Simulation summary

According to r2SCAN+rVV10, an individual Pd atom on an uncovered RuAl(110) substrate (unreacted with the surface) (remark: this method missed its lab check; the program warned about an electronic state; the slab's magnetism may be an artefact) has an Eb = E_slab + E_atom − E_slab+atom of 4.31 eV.

At the HSE06+D3(BJ)//r2SCAN+rVV10 level, an individual platinum adatom on the surface of monolayer 1T-PtSe2 (unreacted with the surface) (remark: the same calculation in r2SCAN+rVV10 missed its lab check; rests on an intact structure that is metastable against reacting with the surface) shows an Eb = E_slab + E_atom − E_slab+atom of 2.92 eV.